DFT results

Formula; Symmetry; Case; Method; Lowest zone-center optical phonon frequency (negative if imaginary) [cm⁻¹]
AgLaOSe; P3m1; -; SevenNet-l3i5+D3(BJ) (machine-learned potential); 39.43
ZnSiN2; P3m1; -; DFT-LDA; 169.5
PtCo2Ge; Fm-3m; -; GGA-PBE; 140.7
Ge2Si; I-4m2; +2% biaxial strain in the (110) plane; GGA-PBEsol; 79.92
MoW; Cmmm; -3% biaxial strain in the (001) plane; GGA-PBEsol; 143.9
lithium indium telluride; P3m1; +2.25% biaxial strain in the (0001) plane; GGA-PBE; 32.68
Al3GaO6; R3; +1.5% biaxial strain in the (0001) plane; r2SCAN meta-GGA; 214.5
fluorite-type Ga2Pt; -; -; MACE-MPA-0 (machine-learned potential); 145.6
YLuO2F2; R3m; -; SevenNet-0 (machine-learned potential); 111.3
BYNO; Fm-3m; +1% biaxial strain in the (111) plane; GGA-PBE; -86.97
NbPt3; Pm-3m; -; r2SCAN meta-GGA; 101.3
InYN2; P4/mmm; -; GGA-PBEsol; 115.0
TaAl12; Im-3; -; SevenNet-0 (machine-learned potential); 112.3
Ge3Si; C2/m; +1% uniaxial strain along [001]; r2SCAN meta-GGA; 68.48
Cr2Mo4CN; P-3m1; -; PET-OMat-S (machine-learned potential); -84.76
LaTiO2Se; P4/mmm; -; MACE-MPA-0 (machine-learned potential); -163.4